DFT results

[r2SCAN+rVV10] free-standing (011) slab of polar orthorhombic (Pca21) ZrO2 with 8 cation layers, c-axis polarization, 1×2 surface periodicity, positive face gaining and negative face losing 1 O²⁻ per 76 Å² (remark: not checked against measurements): distance between cation planes 7 and 8, counting from the positively polarised side = 1.616 angstrom
[DD-r2SCAN] beta-silicon carbide, N–H complex (N_C–H_i), minimum-energy configuration at every charge state (remark: the pair may not be bound; not checked against measurements): (0/+2) transition level above the valence band = 1.30 eV, pressure coefficient of the (+2/0) charge transition level with respect to the valence band edge = 0 meV/GPa, pressure coefficient of EC − ε(+2/0) = -2 meV/GPa
[ωB97M-V//ωB97X-D3(BJ)] the gas-phase dissociation GeMe3(StBu)⁺ → GeMe3 + StBu⁺ (rearranged) (remark: not checked against measurements): dissociation energy at 0 K = 1.72 eV
[r2SCAN+rVV10//rev-vdW-DF2] surface reaction CF(a) → C(a) + F(a) on the Rh(111) facet (remark: the same calculation in rev-vdW-DF2 missed its lab check; the slab's lower magnetic state isn't used): ETS − EIS, with the adsorbed reactant as initial state = 1.49 eV